First-principles data

| compound | space group | case | method | result |
|---|---|---|---|---|
| Cu2GeS3 (copper germanium sulfide) | No. 44 | (010) face, top layer CuS, then GeS | r2SCAN | outer atoms move out from slab middle (Cu) -0.52 Å; outer atoms move out from slab middle (S) 0.05 Å |
| (101) Sc3P2 surface | No. 62 | top layer P (out of Sc2P), then 2 Sc (out of Sc2P) and ScP | r2SCAN | outer atoms move out from slab middle (P) -0.28 Å |
| (001) SrV4O9 surface | No. 85 | top layer Sr, then 4 O and 4 V | r2SCAN+U | outer atoms move out from slab middle (Sr) -0.35 Å |
| (001) Ca3Ag3Al surface | No. 12 | top layer CaAg, then Ca | r2SCAN | outer atoms move out from slab middle (Ca) -0.13 Å; outer atoms move out from slab middle (Ag) -0.11 Å |
| Li2EuGeS4 | I-42m | (110) surface, ending in half a plane of Li over S | r2SCAN | outer atoms move out from slab middle (Li) -0.60 Å |
| (100) AgMgVO4 surface | No. 62 | top layer a half-occupied layer of Mg, then 3 O | r2SCAN | outer atoms move out from slab middle (Mg) -0.97 Å |
| (11-20) Na2PtC2 surface | No. 164 | top layer Na2PtC2, then Na2PtC2 | r2SCAN | outer atoms move out from slab middle (Na) -0.15 Å; outer atoms move out from slab middle (Pt) -0.01 Å; outer atoms move out from slab middle (C) -0.02 Å |
| (11-20) InCrF6 surface | No. 148 | top layer F, then F and F | r2SCAN+U | outer atoms move out from slab middle (F) 0.64 Å |
| (10-10) YbCuPb surface | No. 194 | top layer CuPb, then 2 Yb | r2SCAN | outer atoms move out from slab middle (Cu) -0.09 Å; outer atoms move out from slab middle (Pb) 0.20 Å |
| (10-11) ZnRhF6 surface | No. 148 | top layer a half-occupied layer of Zn, then F | r2SCAN | outer atoms move out from slab middle (Zn) -1.31 Å |
| (001) Mg2ZnIn surface | No. 123 | top layer a half-occupied layer of In, then Mg | r2SCAN | outer atoms move out from slab middle (In) -0.24 Å |
| (110) RbY3F10 surface | No. 225 | top layer F (out of 5 F), then 2 F, 2 Y, 4 F (out of 5 F) and Rb2Y2F6 | r2SCAN | outer atoms move out from slab middle (F) 0.04 Å |
| (210) Mg2InGa2 surface | No. 127 | top layer a half-occupied layer of In, then Ga | r2SCAN | outer atoms move out from slab middle (In) -0.36 Å |
| (0001) MgAl2Si2 surface | No. 164 | top layer a half-occupied layer of Mg, then Si | r2SCAN | outer atoms move out from slab middle (Mg) -0.56 Å |
| (0001) Ca3Bi2Te6 surface | No. 166 | top layer Te, then Bi | r2SCAN+rVV10 | outer atoms move out from slab middle (Te) -0.02 Å |
| (10-1) Sr2FeTaO6 surface | No. 14 | top layer a half-occupied layer of O, then a half-occupied layer of O and O | r2SCAN+U | outer atoms move out from slab middle (O) -0.16 Å |
| (10-1) Zr6C3N2 surface | No. 12 | top layer Zr, then Zr4C3N2 | r2SCAN | outer atoms move out from slab middle (Zr) -0.12 Å |
| Ba2CaWO6 | I4/m | (110) surface, ending in half a plane of Ba over O | r2SCAN | outer atoms move out from slab middle (Ba) -0.41 Å |
| (10-10) ω-zirconium surface | No. 191 | top layer a half-occupied layer of Zr, then Zr | r2SCAN | outer atoms move out from slab middle (Zr) -0.38 Å |
| (101) chalcopyrite-type zinc germanium phosphide surface | - | top layer a half-occupied layer of P, then Zn, P and Ge | r2SCAN | outer atoms move out from slab middle (P) -0.28 Å |
| (10-10) Ba3Ga2ZrO8 surface | No. 164 | top layer BaGaO2, then 2 O | r2SCAN | outer atoms move out from slab middle (O) 0.07 Å; outer atoms move out from slab middle (Ba) 0.20 Å; outer atoms move out from slab middle (Ga) -0.95 Å |
| (121) Zr3Cu4Si4 surface | No. 71 | top layer Cu, then Si | r2SCAN | outer atoms move out from slab middle (Cu) -0.15 Å |
| Hf(SeO3)2 (hafnium selenite) | No. 14 | (10-2) face, top layer a half-occupied layer of HfSe2, then O | r2SCAN | outer atoms move out from slab middle (Hf) -1.20 Å |
| B2 PdAl | Pm-3m | (100) surface, ending in half a plane of Pd over Al | r2SCAN | outer atoms move out from slab middle (Pd) -0.16 Å |